Task: estimate the DFT (PBEsol) result for W substituting for Mo (next to 4 S and 2 Se) in Mo3VS4Se4 (Imm2) (1 in 6).
Answer: density of states within about 0.4 eV of the Fermi level 0.303 states/eV per atom

Q: What does DFT-LDA give for a neutral Au vacancy (next to 5 Au and 5 Mn) in Mn2Au3Al (P4mm) (24-atom cell)?
A: The density of states within about 0.4 eV of the Fermi level is 0.659 states/eV per atom, the spin polarisation near the Fermi level is -47.54 %, the net spin moment of the cell is 32 μB and the largest spin moment on one atom is 3.832 μB.